When the Mg₃Rh₃Bi (10-10) surface (R-3m) is calculated with r²SCAN, the work function Φ is 4.0 eV. We ran r²SCAN on the CaBe2Ge2-type BaPt₂As₂ (111) surface and found that its work function Φ is 3.7 eV. When the ErPtSi (201) surface (Pnma) is calculated with r²SCAN, the work function Φ is 3.6 eV. When the (111) surface of Th2C (Fd-3m) is calculated with r²SCAN, the work function Φ is 3.5 eV. We ran r2SCAN+rVV10 on the Sn₅Se₆ (010) surface (C2/m) and found that its work function Φ is 4.8 eV. We ran r²SCAN on the (113) surface of Pt5AgSi (P4/mmm) and found that its work function Φ is 5.2 eV. We ran r²SCAN on the La₆FeTl₂ (001) surface (C2/m) (NM calculation) and found that its work function Φ is 2.8 eV. When the HfZr₄C₄ (001) surface (I4/m) is calculated with r²SCAN, the work function Φ is 3.5 eV.